Cl6SeTl2 (Fm-3m) / HSEsol / formation energy: -0.69 eV/atom
AgAl3As2Te2 (P-4m2) / r2SCAN meta-GGA / formation energy: -0.50 eV/atom
LuMg2 (Fd-3m) / r2SCAN meta-GGA / density: 5.01 g/cm³ / energy above competing phases: -8 meV/atom / cohesive energy: 2.63 eV/atom / states at Fermi level: 0.81 per eV per atom
Mn5O8 (C2/m) / r2SCAN meta-GGA (remark: without scattering by spins) / lattice thermal conductivity along a at 300 K by the Boltzmann equation in r2SCAN: 9.55 W/(m K) / lattice thermal conductivity along b at 300 K by the Boltzmann equation in r2SCAN: 14.14 W/(m K) / lattice thermal conductivity along c at 300 K by the Boltzmann equation in r2SCAN: 14.65 W/(m K) / mean lattice thermal conductivity with one isotope of each element at 300 K by the Boltzmann equation in r2SCAN: 12.42 W/(m K) / lattice thermal conductivity in its best direction at 300 K by the Boltzmann equation in r2SCAN: 14.73 W/(m K)